{"compound": "180° ferroelectric domain wall parallel to (110) in the polar orthorhombic (Pca2_1) phase of ZrO2", "system": "with the tetragonal pattern reversed and the polar layers in register", "method": "r2SCAN+rVV10", "remark": "not checked against measurements", "wall energy [mJ/m²]": 156.3, "coherent wall-motion barrier per step with O passing through the cation plane [mJ/m²]": 33.3, "field that removes the barrier for the whole wall to move at 0 K (with oxygen crossing the cation plane) [MV/cm]": 4.1, "polarisation change across the domain wall, with oxygen crossing the cation plane [μC/cm2]": 132.8, "expansion across the domain wall [pm]": -7}
{"compound": "180° ferroelectric domain wall parallel to (010) in the polar orthorhombic (Pca2_1) phase of HfO2", "system": "with the tetragonal pattern reversed and the polar layers shifted by half a cell, strained across the polar axis by 0% along a and -1.5% along b", "method": "r2SCAN", "remark": "not checked against measurements", "wall energy [mJ/m²]": 432.1, "ΔP across the domain wall with O confined to its cation tetrahedron [μC/cm2]": 109.1}
{"compound": "180° ferroelectric domain wall parallel to (100) in the polar orthorhombic (Pca2_1) phase of Hf0.5Zr0.5O2", "system": "with the tetragonal pattern kept and the polar layers in register, cations ordered in planes that alternate along a", "method": "LDA on r2SCAN+rVV10 geometries", "remark": "not checked against measurements", "wall energy [mJ/m²]": 239.6, "rigid-wall hopping barrier for one step, O staying in its cation tetrahedron [mJ/m²]": 106.9}